First-principles data

Q: What does r2SCAN meta-GGA give for ZnAlO5P (space group C2/m)?
A: The shear modulus is 54 GPa and the E is 136 GPa.

Q: What does r2SCAN meta-GGA give for PtAu intermetallic (space group R3m)?
A: The net magnetization is 0.00 μ_B/atom.

Task: estimate the r²SCAN+U result for NiReF6 (nickel rhenium fluoride) (space group Pn-3).
Answer: average volume per atom 13.5 Å3/atom

Task: estimate the r2SCAN meta-GGA result for LaRh3CuSi (lanthanum rhodium copper silicide) (space group P-6m2).
Answer: formation energy from the elements -0.72 eV atom⁻¹

Q: What does r²SCAN+U+rVV10 give for indium(I) fluoride (InF) (space group P4/nmm) (ISPIN = 1)?
A: The density ρ is 6.03 g/cm3 and the density of states at the Fermi energy is 0.076 per eV per atom.

Q: What does r²SCAN+rVV10 give for Mn2TeO6 (space group P312)?
A: The formation energy from the elements is -1.71 eV atom⁻¹.

Task: estimate the r²SCAN+U result for KCoSnO4 (potassium cobalt tin oxide) (space group P2/c).
Answer: net magnetization 0.00 μ_B/atom

Task: estimate the r2SCAN meta-GGA result for La2HgGe2 (lanthanum mercury germanide) (space group P4/mbm).
Answer: net magnetization 0.00 μ_B/atom

Task: estimate the r2SCAN meta-GGA result for thallium vanadium sulfide (Tl3VS4) (space group I-43m).
Answer: density ρ 6.02 g/cm3, decomposition energy (negative if stable) -95 meV/atom and atomization energy per atom 3.58 eV atom⁻¹
In experiments on Tl3VS4 (I-43m), the density is 6.24 g/cm³ (cubic).

Q: What does r²SCAN+U give for K4MgCr2F11 (space group Pmma)?
A: The formation energy from the elements is -3.17 eV atom⁻¹.

Q: What does r²SCAN+rVV10 give for MoBr3 (space group Pmmn)?
A: The largest atomic magnetic moment is 1.44 μ_B and the μ_0M_s is 0.21 T.

Q: What does r²SCAN+U give for NaFe2F6 (sodium iron fluoride) (space group C2)?
A: The net magnetization is 0.11 μ_B/atom.